Calculated properties

r²SCAN+rVV10 predicts that the reaction [C5H13O2Si]* + Ru(dmbd)(CO)3 → [C5H13O2Si]Ru(dmbd)(CO)2* + CO (Ru(dmbd)(CO)3 = tricarbonyl(2,3-dimethylbutadiene)ruthenium) at a full inhibitor layer of trimethoxy(propyl)silane (bound by Si(nPr)(OMe)3 + H* → SiC5H13O2* + CH4O; 2.8 per nm²) on amorphous SiO2 surface with an OH density of 4.1 nm⁻² (cell footprint 1.45 nm²) (remark: one patch of a glass that a learned potential made; the slab has a lower form) has a r‡(Ru–O) for the reacting atoms of 2.67 Å and a r‡(Ru–C) for the reacting atoms of 2.86 Å.